Within DFT-r2SCAN, Fe2Mn2Ta2Si5 (space group Ibam, #72) is found to have a crystallographic density Dx of 8.52 g/cm^3, a formation energy with respect to competing phases of 35 meV/atom, a cohesive energy of 5.42 eV per atom and a DOS at EF of 0.42 per eV per atom. Within DFT-r2SCAN, MoCu2O5 (space group P-1, #2) is found to have a ΔEf of -1.39 eV per atom. Within r2SCAN+rVV10, Au2Fe2CuF14 (space group P-1, #2) is found to have a crystallographic density Dx of 4.80 g/cm^3, a formation energy with respect to competing phases of 56 meV/atom and a cohesive energy of 3.65 eV per atom. Within r2SCAN+U, MgCdSe2O6 (space group R3, #146) (ISPIN = 1) is found to have a mean atomic volume of 12.8 Å3/atom. Within DFT-r2SCAN, WAl2N4 (space group P21/c, #14) is found to have a magnetic moment of 0.00 Bohr magnetons per atom. Experiment gives BaSiF6 (R-3m) a formation enthalpy of -2894 kJ/mol (298 K). Within DFT-r2SCAN, BaSiF6 (space group R-3m) is found to have a ΔEf of -3.84 eV per atom. Within r2SCAN+rVV10, Ga3Se4 (space group Pnnm, #58) is found to have a magnetic moment of 0.00 Bohr magnetons per atom. Within DFT-PBEsol, LiCo3C (space group Pm-3m) is found to have a ΔEf of 0.04 eV per atom.